Calculated properties

r2SCAN+U+rVV10 gives Fr2VBr6 [I4/mmm] an electron effective mass of 2.10 m_e.

r2SCAN+U predicts that the nickel protactinium ruthenium oxide Ni2PaRuO8 [Cmmm, No. 65] has a magnetisation of 0.25 T and a spin polarisation at Fermi level of -59 %.

HSE06 gives Sr2EuSbO6 [R-3, No. 148] a computed least direct gap of 3.80 eV.

r2SCAN predicts that Ti3SiC2 [P63/mmc] has a resistivity times mean free path along worst axis of 15.5 ×10⁻¹⁶ Ω m².

HSE06 gives C6H12Ga4O18P6 [P-1, No. 2] a computed least direct gap of 6.78 eV and a computed band gap with spin-orbit coupling of 6.71 eV.

r2SCAN predicts that the nickel silicide Ni2Si [Cmcm, No. 63] has a permittivity at 633 nm (ε1) of -6.8 and a permittivity at 633 nm (ε2) of 19.

r2SCAN gives intermetallic YRhBi [P-62m, No. 189] a resistivity times mean free path along worst axis of 40.0 ×10⁻¹⁶ Ω m².

r2SCAN gives K2Ge(IO3)6 [R-3, No. 148] a shear modulus of 21.8 GPa, a Young's modulus of 52.5 GPa, a Poisson ratio of 0.21, a density of 4.86 g/cm³, a hydrostatic bulk modulus of 29.1 GPa and a universal anisotropy index of 0.57.

r2SCAN+rVV10 predicts that the francium tantalum bromide Fr2TaBr6 [Fm-3m, No. 225] has an effective density of valence states at 300 K of 6.6e+20 per cm³, a distance to the next valence band of its spin of 2.25 eV and a distance to the valence top of the other spin of 2.30 eV.

r2SCAN + SOC predicts that C9H20Cl2N2O5Pt [P-1, No. 2] has a r2SCAN gap with the coupling of 2.80 eV.

r2SCAN + SOC predicts that the indium vanadium oxide InVO4 [C2/m, No. 12] has a r2SCAN gap with the coupling of 2.33 eV.

r2SCAN gives intermetallic Y2RhAl3 [P63/mmc, No. 194] an absorption of a small sphere in water (400 to 700 nm) of 15 μm²/μm³ and an absorption of a small sphere in water (700 to 1350 nm) of 5.7 μm²/μm³.

r2SCAN predicts that the strontium rhodium germanide SrRhGe [P213, No. 198] has a field gradient Vzz (Sr) of -0.67 ×10²¹ V/m², a field gradient's asymmetry (Sr) of 0.00, a quadrupole coupling size (Sr) of 4.96 MHz, a highest NQR line (Sr) of 0.827 MHz, a field gradient Vzz (Rh) of 3.23 ×10²¹ V/m² and a field gradient's asymmetry (Rh) of 0.00.

HSE06 predicts that BiCrGeO5 [P-1, No. 2] has a sizes of the largest moments within atomic spheres (Cr) of 2.41 μB.

r2SCAN+U gives BaFe2O(BO3)2 [R32, No. 155] an electron mass (in the ab plane) of 20 m_e.

r2SCAN gives NaSr2OsO6 [P21/c] a plasma frequency of 0.32 eV, a rms Fermi velocity of 0.68 ×10⁵ m/s, a resistivity times mean free path of 357 ×10⁻¹⁶ Ω m², a lowest plasma frequency of 0.23 eV, a highest plasma frequency of 0.37 eV and a resistivity times mean free path along best axis of 287 ×10⁻¹⁶ Ω m².